{"compound": "Ti₂Sn₃S₄Se₆", "space_group": "P3m1, No. 156", "system": "on the lattice of Hf2Sn3S4Se6", "method": "HSE06+D3(BJ)", "theoretical lowest direct band-gap energy E_dir [eV]": 0.483}
{"compound": "KZrPO₅", "space_group": "C2/c, No. 15", "method": "HSE06", "theoretical lowest direct band-gap energy E_dir [eV]": 5.647}
{"compound": "Sr₂AsBr", "space_group": "R-3m, No. 166", "system": "+2.4% biaxial strain in the (0001) plane", "method": "vdW-DF-cx", "theoretical lowest direct band-gap energy E_dir [eV]": 1.387}
{"compound": "2H-CrS2", "space_group": "P63/mmc", "system": "+5.4% shear strain between [11-20] and [0001]", "method": "LDA", "theoretical lowest direct band-gap energy E_dir [eV]": 1.019}
{"compound": "CsRbSbF₅", "space_group": "Amm2, No. 38", "system": "+1.6% biaxial strain in the (100) plane", "method": "HSE06", "theoretical lowest direct band-gap energy E_dir [eV]": 6.154}
{"compound": "CH2ClF", "space_group": "P21", "system": "at 2 GPa", "method": "HSE06+D3", "theoretical lowest direct band-gap energy E_dir [eV]": 8.118}
{"compound": "Cs₂TeS₂", "space_group": "Cmc2₁, No. 36", "method": "HISS", "theoretical lowest direct band-gap energy E_dir [eV]": 2.545, "hole effective mass m_h* harmonically averaged over directions [m0]": 3.812, "modulus of rigidity (Hill average) [GPa]": 7.97, "Hill Young's modulus E_H [GPa]": 20.18, "Poisson's ratio ν_H in the Hill approximation": 0.266, "aggregate compressional wave velocity V_P [km/s]": 2.468}
{"compound": "LiZn₂ScO₄", "space_group": "I-42m, No. 121", "system": "on the lattice of LiZn2AlO4", "method": "PBEsol", "theoretical lowest direct band-gap energy E_dir [eV]": 3.019}